Cu2Al3 (P-3m1), lead atom occupying a copper lattice site, 1 out of 12 by DFT (r2SCAN) -> density of states N(E) averaged over approximately EF ± 0.4 eV 0.265 states/eV per atom
NaSr2Ta3O9 (P-3m1) by hybrid DFT (HSE06) -> density of states N(E) averaged over approximately EF ± 0.4 eV 0.167 states/eV per atom
SrAgSi (P63/mmc), neutral vacancy on the silver sublattice, 24-atom host supercell by DFT (PBEsol) -> density of states N(E) averaged over approximately EF ± 0.4 eV 0.771 states/eV per atom
Cu3Au-type MnNi3, cadmium atom occupying a manganese lattice site, 1 out of 8 by hybrid DFT (HSE06) -> density of states N(E) averaged over approximately EF ± 0.4 eV 0.348 states/eV per atom, degree of spin polarisation around EF -39.67 %, net spin magnetisation per cell 42.8 μB, largest local magnetic moment (spin contribution) 3.928 μB